Simulation summary

| Crystal | Symmetry | Case | Functional | Remark | Result |
|---|---|---|---|---|---|
| Sc2Ni2Si | C2/c | (010) surface, 7.5 Å film | DFT-HSE06 | doubtful: it includes the strain energy of another functional's geometry | specific surface energy 1.75 J/m² |
| tetragonal ordered In0.4Ga0.2Al0.4Sb | I-4m2 | - | PET-OMAD-S+D3(BJ) (machine-learned potential) | - | elastic constant C44 32.04 GPa; VRH Poisson's ratio 0.296; Vickers hardness (empirical model) 3.600 GPa; polycrystalline longitudinal elastic wave velocity vl 3.934 km s⁻¹; polycrystalline shear wave velocity 2.116 km s⁻¹; elastic Debye temperature θD 226.4 K |
| CaYAgS3 | C2/m | Cl substituting for S (next to 4 Ag and 2 Y), 1 in 18 | DFT-PBEsol | doubtful: it relaxed to a cell whose proportions differ from the given one's by over 8% | ΔE_sub 0.29 eV |
| (010) monoclinic MgSc5Se6 surface | C2/m | 5.7 Å film | DFT-HSE06 | doubtful: it includes the strain energy of another functional's geometry | specific surface energy 0.89 J/m² |